free-standing Hf0.5Zr0.5O2 slab (parent phase: monoclinic P21/c, orientation: (-111), cation layers: 6), Hf and Zr in alternate planes, bare, doped with 1 Ge for Hf per 44 Å² cell, dopants in the middle layers; r2SCAN on r2SCAN+rVV10 geometries (remark: not checked against measurements); solution energy (rutile GeO2 consumed, monoclinic HfO2 formed) 1.136 eV per Ge; abs. change in face-to-face E_vac offset (doped vs. undoped) 0.03 eV
CH2CHCCH adsorbed on Ru(10-15); optB88-vdW//rev-vdW-DF2 (remark: the same calculation in rev-vdW-DF2 missed its lab check); E_ad (negative = bound) -3.95 eV; E_form using CH4 gas and H2 gas as references 2.85 eV
a free-standing (001) film of 6 cation layers cut from tetragonal (P42/nmc) ZrO2, indexed on a 3.6 × 3.6 × 5.2 Å cell, with 1 × (3 O replaced by 2 N) on each face per 26 Å² cell; r2SCAN+rVV10 (remark: not checked against measurements; it may have no barrier to the lower form; only metastable); mean cation–anion bond length in cation layer 1 (numbered from the surface, average of the two faces) 2.010 angstrom; mean cation–anion bond length in cation layer 2 (numbered from the surface, average of the two faces) 2.171 angstrom; mean cation–anion bond length in cation layer 3 (numbered from the surface, average of the two faces) 2.157 angstrom
Si-terminated MnP-type RhSi(011) with one Si atom replaced by S at a depth of 2.6 Å, axes b < a < c; RPBE on rescaled rev-vdW-DF2 geometries (remark: the same calculation in rev-vdW-DF2 missed its lab check on pure metals); reaction energy for substituting S for Si, consuming H2S(g) and releasing H2(g) and Si(s) 2.09 eV
the reactant complex of the gas-phase abstraction MoO2(acac)2 + H → MoO2(CH3C(O)CHC(CH2)O)(acac) + H2, doublet; acac: acetylacetonate; PBE0-D3(BJ)//ωB97X-D3(BJ) (remark: not checked against measurements); enthalpy relative to the separated reactants at 298 K -2.0 kJ mol⁻¹
In/Nb co-substituted HfO2 (monoclinic, P21/c) with cation fractions of 3.12% and 3.12%, respectively, stress-free, one quasi-random Hf30InNbO64 cell; HSE06 hybrid DFT (remark: not checked against measurements); computed VBM–CBM gap (counting any defect levels) 4.6 eV
amorphous multicomponent oxide with In, Ga and Zn cations in a mole ratio of 2:1:1, O atom (bonded to 2 In and 2 Zn; to 2 In and 1 Zn without the defect; 2.93 Å from the defect) at interstitial H (charge -1; as H on metal; nearest metals Ga at 1.6 Å, Zn at 2.4 Å, In at 2.7 Å, In at 3.3 Å and In at 3.3 Å); HSE06 on r2SCAN geometries (remark: such values missed their lab check; a learned potential made the glass; usually not the lowest form at this charge); nuclear quadrupole coupling constant C_Q of ¹⁷O 3.79 MHz
amorphous multicomponent oxide with In, Ga and Zn cations in a mole ratio of 2:1:2, O atom (bonded to 2 In and 1 Zn; 3.86 Å from the defect) at interstitial H (charge -1; as a hydroxyl; nearest metals Zn at 2.3 Å, Ga at 2.5 Å, Ga at 2.5 Å, Zn at 2.6 Å and Zn at 2.8 Å); r2SCAN meta-GGA (remark: not checked against measurements; a learned potential made the glass; metals trap two of the electrons, and in HSE06 such forms are almost never as stable as charge +1; without the cell's charged background, about 0.2 eV higher per unit of positive charge; with the core hole its sign may differ); ΔE_B(O 1s, initial state) with respect to the pristine-film O average -0.49 eV; initial-state O 1s core-level shift (CLS) from the same atom's binding energy in the pristine structure 0.01 eV
CH3* → CH2* + H* on CH3-precovered Rh(111) (6.0 CH3/nm²), 1.01 nm² cell; RPBE//rev-vdW-DF2 (remark: not checked against measurements; the search may have missed a lower arrangement of the layer); ΔE of reaction with adsorbates at infinite separation -0.27 eV
amorphous multicomponent oxide with In, Ga and Zn cations in a mole ratio of 1:3:2, Ga atom (neighbours O at 1.85, 1.95, 2.05 and 2.07 Å; H at 1.55 Å; nearest metal Ga at 3.06 Å; 1.55 Å from the defect) at interstitial H (charge -1; as H on metal; nearest metals Ga at 1.5 Å, Zn at 2.6 Å, Ga at 3.0 Å, Ga at 3.0 Å and Ga at 3.1 Å); LAK on r2SCAN geometries (remark: such values missed their lab check; a learned potential made the glass; usually not the lowest form at this charge); ⁷¹Ga NMR quadrupolar coupling parameter C_Q -40.1 MHz; electric-field-gradient (EFG) asymmetry η 0.28
Hf0.5Zr0.5O2, polar orthorhombic phase (Pca21), (001) film at 0% biaxial strain, one quasi-random Hf16Zr16O64 cell, single domain, axis 1 the long one and 3 along the polarization as counted from fluorite; r2SCAN+rVV10 (remark: not checked against measurements); d33,f along the film normal -3.88 pm/V
gas-phase dissociative ionization e⁻ + GaCl2(NEtMe) → GaCl(NEtMe) + Cl⁺ + 2 e⁻; PBE0-D3(BJ)//ωB97X-D3(BJ) (remark: not checked against measurements); thermochemical threshold at 0 K 17.25 eV
Ta(CH3O)4 adsorbed on Si-terminated TaSi2(10-12); r2SCAN+rVV10//rev-vdW-DF2 (remark: the same calculation in rev-vdW-DF2 missed its lab check); ΔE_form (ref. Ta(s), CH4(g), H2O(g), H2(g)) -0.20 eV
process AcOH(g) + e⁻ → OAc(g) + H⁺(g) + 2e⁻, parent molecule: acetic acid; PBE0-D3(BJ)//ωB97X-D3(BJ); thermochemical threshold at 0 K 18.06 eV
CH3 adsorbed on Al/Co-terminated CoAl(110), 0.91 nm² cell; r2SCAN+rVV10//rev-vdW-DF2 (remark: not checked against measurements; a forced packing, past saturation; the energy of spin polarization is rev-vdW-DF2's; the program warned about an electronic state; the slab's lower magnetic state isn't used); E_ads per adsorbate at 12.1 nm⁻² (average, negative = bound) -1.24 eV
reaction Ti(N(CH3)2)3(NH3)(Cp)* → Ti(N(CH3)2)3(Cp)* + NH3* on N/Ti-terminated TiN(100); RPBE//rev-vdW-DF2 (remark: this method puts whole depositions too far uphill); ΔE of reaction with adsorbates at infinite separation -1.47 eV
the aqueous half-reaction [Cu(C4H5NO4)(H2O)3] + e⁻ ⇌ [Cu(C4H5NO4)(H2O)]⁻ + 2 H2O, ligand, in any protonation state: iminodiacetate; PBE0-D3(BJ)/SMD//B3LYP-D4 with no outer waters and a literature proton hydration energy (remark: the same calculation in ωB97M-V/SMD missed its lab check; the method's mean absolute error on like measurements is 0.38 V); E⁰ vs. standard hydrogen electrode -0.37 V
CF adsorbed on bare TiSi2(001), Strukturbericht type C54, coverage 0.64 per nm², reacted: split into C (on Si and Ti) and F (on Ti), 1 C-F bond opened; r2SCAN+rVV10 (remark: not checked against measurements; the thin slab distorts; the surface is metastable, as it has a lower form; other products may be lower); reactive adsorption energy from the gas (negative if exothermic) -7.78 eV
CuAu-I GaAlAs2, sodium-for-gallium substitution, an ordered alloy; HSE06 hybrid DFT; highest stable defect charge state 0.00 e; lowest value of q among the stable charge states -2 e
NiGa5 (space group #140), r2SCAN structure; HSE06 hybrid DFT; ρλ along the a axis at constant λ 25.1 ×10⁻¹⁶ Ω m²; c-axis ρ₀λ figure of merit in the constant-mean-free-path approximation 11.0 ×10⁻¹⁶ Ω m²; ρ·λ (constant-MFP model, with ρ taken as 3/Tr σ) 17.6 ×10⁻¹⁶ Ω m²
an isolated pair of neutral Na and Si atoms, lowest electronic state found, classical scattering by the repulsive part of the potential, by centre-of-mass energy; scalar-relativistic r2SCAN (remark: not checked against measurements); transport cross section at 100 eV 2.35 Å²; transport cross section at 300 eV 1.33 Å²; transport cross section at 1000 eV 0.560 Å²; transport cross section at 3000 eV 0.222 Å²
zinc blende GeSi, boron-for-germanium substitution, ordered model, charge -1, no free-carrier scattering, 1e20 defects/cm³; r2SCAN + T-matrix and Boltzmann transport (remark: this method missed its lab check on dopants that give free carriers; the real, disordered material conducts heat much less well); average phonon-defect scattering rate at 0.5 THz due to force-constant changes only 0.0010 ns⁻¹; average phonon-defect scattering rate at 1 THz due to force-constant changes only 0.019 ns⁻¹; average phonon-defect scattering rate at 1.5 THz due to force-constant changes only 0.13 ns⁻¹; average phonon-defect scattering rate at 2 THz due to force-constant changes only 0.69 ns⁻¹; average phonon-defect scattering rate at 3 THz due to force-constant changes only 15 ns⁻¹; average phonon-defect scattering rate at 4 THz due to force-constant changes only 39 ns⁻¹
zircon-type ZrSiO4, chlorine-for-oxygen substitution; DD-RSH-CAM (remark: this method missed its lab check); highest stable defect charge state 1 e; lowest value of q among the stable charge states -1 e
gas-phase dissociation EtOH⁺ → CH2CH2OH⁺ (rearranged) + H, parent molecule: ethanol; ωB97M-V//ωB97X-D3(BJ) (remark: not checked against measurements); dissociation energy at 0 K 0.42 eV